## gas-phase PtCl2(CO)2···In(CH3)3 adduct formed prior to ligand exchange to Pt(CH3)Cl(CO)2 and In(CH3)2Cl, spin-zero state
ωB97X-D3(BJ) results
In–Cl distance (bond formed in the reaction): 2.82 Å
In-Cl Mayer bond order (bond formed by the reaction): 0.24

## amorphous In-Ga oxide (In:Ga = 2:1), O atom (bonded to 3 In; 3.27 Å from the defect) at an O vacancy (charge 0; the missing O was bonded to 1 In and 2 Ga; nearest metals Ga at 1.7 Å, Ga at 2.0 Å, In at 2.4 Å, In at 2.9 Å and Ga at 3.7 Å)
r²SCAN results
remark: not checked against measurements; a learned potential made the glass; it may ionize in a larger cell; with the core hole its sign may differ
O 1s binding energy shift without final-state effects, relative to the O average in the defect-free film: -0.55 eV
O 1s binding energy shift without final-state effects, relative to the same atom in the absence of the defect: 0.03 eV

## CHCCH/RuAl(110) with mixed Al/Ru termination
r2SCAN+rVV10//rev-vdW-DF2 results
remark: the same calculation in rev-vdW-DF2 missed its lab check; the slab's lower magnetic state isn't used
ΔEf [CH4(g)/H2(g) reference]: 3.86 eV

## H-terminated Si0.5Ge0.5(100)-(2×1) with one H per dimer atom, etch step (*Ge)(*Si)GeF2 + HF(g) + H2O(g) → (*Si)GeF3 + *GeH + H2O(g) (HF breaking the Ge-Ge back bond, with H2O as the proton's relay; once the site has reacted with 1 HF), at the Ge initially bonded to F at 1.75 and 1.77 Å, Si at 2.39 Å and Ge at 2.42 Å, breaking its 2.42 Å bond, 1.22 nm² cell
r2SCAN+rVV10 results
remark: one random arrangement of the alloy
μ⊥(TS) − μ⊥(initial surface) per cell, positive toward the vacuum: 0.37 e Å
partial atomic charge (Hirshfeld) of the reacting F in the transition structure: -0.22 e
partial atomic charge (Hirshfeld) of the reacting O in the transition structure: -0.11 e
change in perpendicular dipole moment per cell from the starting surface to the end of the step (positive towards the vacuum, any evolved gas removed): -0.12 e Å

## Ta2N (ditantalum nitride) in P-3m1, freestanding 0.44-nm-thick (10-10)-oriented thin film, [0001] transport at 300 K, 5-atomic-layer slab with two Ta-terminated surfaces, each cleaved 0.89 Å above the underlying Ta layer
PBEsol on rescaled r2SCAN geometries results
remark: not checked against measurements
width-normalized ballistic conductance at ΔEF = -0.2 eV: 5.68 G₀/nm
width-normalized ballistic conductance at ΔEF = -0.1 eV: 5.40 G₀/nm
width-normalized ballistic conductance at ΔEF = +0.1 eV: 5.86 G₀/nm
width-normalized ballistic conductance at ΔEF = +0.2 eV: 5.07 G₀/nm

## substitutional Ti on the Sc sublattice at the Al3Sc(111)/Si-terminated 3C-SiC(111) coincidence interface, substitutional at the most loosely packed Sc site, 1.16 nm² per solute, 4:13 supercell matching, rotation 13.9°, in-plane strain in SiC of 4.1% and 4.1%
r²SCAN results
remark: not checked against measurements; an idealized interface, with no sites tried inside the SiC
E_seg vs. substitutional solute in bulk Al3Sc (E_seg < 0: segregation favored): 0.10 eV

## Ta2AlC in P6_3/mmc, Ni diffusing by the vacancy mechanism, Al-site substitutional–vacancy pair, vacancy also on the Al site
r²SCAN results
remark: not checked against measurements
Eb(solute–vacancy), with Eb > 0 for attraction: -0.18 eV

## (001)Si/Si3N4 structure, Si atom (bonded to 1 H at 1.48 Å, 1 N at 1.80 Å and 2 Si at 2.41 to 2.47 Å; bonded to the added H; 0.5 Å into the Si from the interface) at interstitial H (charge -1; 1.0 Å into the Si from the interface) in a stack
PBEsol ΔSCF on HSE06 geometries results
remark: atoms' shifts narrowly missed their lab check; one small model of the interface; the frozen core made Si's shifts 12% too large in test molecules
Si 2p core-level shift relative to the mean binding energy inside defect-free Si: 0.08 eV
initial-state term of the Si 2p XPS chemical shift, measured from the mean peak position within the Si layer of the defect-free model: -0.24 eV
final-state contribution to the Si 2p core-level shift relative to the mean line inside defect-free Si: 0.32 eV

## amorphous Ga2O3, Ga atom (bonded to 4 O; 3.64 Å from the defect) at interstitial H (charge -1; as H on metal; nearest metals Ga at 1.6 Å, Ga at 1.8 Å, Ga at 2.8 Å, Ga at 2.8 Å and Ga at 3.0 Å)
r²SCAN results
remark: not checked against measurements; a learned potential made the glass; usually not the lowest form at this charge; includes a lasting rearrangement of the glass; without the cell's charged background, about 0.2 eV higher per unit of positive charge; with the core hole its sign may differ
Ga 1s binding energy shift without final-state effects, relative to the Ga average in the defect-free film: -0.06 eV
Ga 1s binding energy shift without final-state effects, relative to the same atom in the absence of the defect: -0.01 eV

## Si(100)-(2×1), with one Cl on each dimer atom, band of the Si-Cl stretch of Cl bonded to Si (the higher in wavenumber of 2 such; one mode per cell), 1.2 nm² cell
PBEsol results
remark: not checked against measurements
IR intensity per cell from the dynamic dipole normal to the surface: 93 km/mol

## the reaction AlH(N(CH3)2)2* → Al(N(CH3)2)2* + H* on Al/Cu-terminated θ-CuAl2(101)
optB88-vdW//rev-vdW-DF2 results
remark: this method puts whole depositions too far uphill
reaction energy with each species adsorbed separately: 0.32 eV

## amorphous In-Zn oxide (In:Zn = 2:1), O atom (neighbours In at 2.10 Å (which has 5 O), In at 2.12 Å (4 O), Zn at 2.18 Å (4 O), In at 2.27 Å (5 O); 2.89 Å from the defect) at an O vacancy (charge 0; the missing O was bonded to 3 In and 1 Zn; nearest metals In at 1.2 Å, In at 2.2 Å, In at 2.4 Å, Zn at 2.6 Å and In at 3.6 Å)
HSE06 ΔSCF on r2SCAN geometries results
remark: not checked against measurements; a learned potential made the glass; it may ionize in a larger cell
O 1s core-level binding energy shift relative to the O average in the defect-free film: 0.34 eV

## short-circuited Ru(0001)/Pca2_1-ZrO2(111)/Ru(0001) heterostructure, 10-cation-layer monodomain film, sharp interfaces, hcp Ru electrodes strained to the film lattice, P referenced to cubic fluorite
RPBE on r2SCAN+rVV10 geometries results
remark: the same calculation in HSE06 missed its lab check
electron barrier height for polarization directed away from the interface: 1.44 eV
n-type SBH (polarization into the interface): 1.66 eV
hole injection barrier at the electrode from which the polarization points away: 2.48 eV
φBp at the interface where P points from the film into the electrode: 2.26 eV

## *CH3CH(CH2)NH2 → *CH2CH(CH2)NH2 + *H on NiAl(100) (Al-terminated)
optB88-vdW//rev-vdW-DF2 results
remark: the same calculation in rev-vdW-DF2 missed its lab check
barrier height from the adsorbed reactant to the transition state: 1.44 eV

## bond-breaking step SiH3SiH2SiH2* → SiH3SiH2* + SiH2* on the Mo/Si-terminated (110) slab of tetragonal MoSi2
harmonic transition-state theory on RPBE//rev-vdW-DF2 results
remark: a bond is so stretched that an adsorbate may be little more than its pieces
log10 of the forward rate constant in s⁻¹ at 200 °C: 7.8
log10 of the forward rate constant in s⁻¹ at 300 °C: 8.7
log10 of the forward rate constant in s⁻¹ at 400 °C: 9.4

## prereaction complex for gas-phase formation of Ga(OH)2F and HF from Ga(OH)F2 and H2O by protonolysis, spin-zero state
ωB97X-D3(BJ) results
H–F distance (bond formed in the reaction): 2.53 Å
H-F Mayer bond order (bond formed by the reaction): 0.00